First-principles data

## 2H-tantalum ditelluride
rev-vdW-DF2 results
E_f: -0.31 eV atom⁻¹

## RbNdS2 (space group R-3m)
DFT (r2SCAN) results
E_f: -2.12 eV atom⁻¹

## barite-type barium tetrafluoroberyllate
DFT (r2SCAN) results
E_f: -3.94 eV atom⁻¹

## Ti8W2Ir (space group C2/m)
DFT (r2SCAN) results
E_f: -0.22 eV atom⁻¹

## Ag8Cd4Ge3NbTe12Se4 (space group Cm)
r²SCAN+rVV10 results
E_f: -0.21 eV atom⁻¹

## LuTa3O9 (space group P2_1/m)
DFT (r2SCAN) results
E_f: -3.29 eV atom⁻¹

## erbium disilicate (space group P2_1/c)
DFT (r2SCAN) results
E_f: -3.54 eV atom⁻¹

## Cd5SeS4 (space group I-4m2)
r²SCAN+rVV10 results
E_f: -0.77 eV atom⁻¹

## PdZrF6 (space group R-3)
r²SCAN+rVV10 results
E_f: -3.03 eV atom⁻¹

## gallium germanium telluride (space group P-3m1)
HSE06+D3 results
E_f: -0.24 eV atom⁻¹

## MgGa5 (space group P-62m)
DFT (r2SCAN) results
E_f: 0.07 eV atom⁻¹

## Cu2CdGeSe2S2 (space group C2)
hybrid DFT (HSE06) results
E_f: -0.50 eV atom⁻¹

## Sr12Lu23SbO48 (space group Cm)
DFT (r2SCAN) results
E_f: -3.52 eV atom⁻¹

## Ba2AlGe2 (space group C2/m)
DFT (r2SCAN) results
E_f: -0.38 eV atom⁻¹

## Li2MnBr6 (space group R-3)
r²SCAN+rVV10 results
E_f: -1.20 eV atom⁻¹

## Hf2Pd3Zn (space group C2/m)
DFT (r2SCAN) results
E_f: -0.65 eV atom⁻¹

## Ga4GeSb2Se (space group I-42m)
DFT (r2SCAN) results
E_f: -0.27 eV atom⁻¹

## Rb2(SH)I (space group P2_1/m)
r²SCAN+rVV10 results
E_f: -1.23 eV atom⁻¹

## Ca2RhZn6 (space group P-3m1)
DFT (r2SCAN) results
E_f: -0.34 eV atom⁻¹

## Lu3GeSe2 (space group Immm)
r²SCAN+rVV10 results
E_f: -1.68 eV atom⁻¹

## Sr7Mn6O19 (space group C2/m)
DFT (r2SCAN) results
E_f: -2.66 eV atom⁻¹

## PdGe2 (space group I4/mcm)
DFT (r2SCAN) results
E_f: -0.06 eV atom⁻¹

## MgBe2Te3 (space group Cmc2_1)
vdW-DF3-opt2 results
E_f: -0.51 eV atom⁻¹

## TaVMo2B4 (space group Cm)
DFT (r2SCAN) results
E_f: -0.71 eV atom⁻¹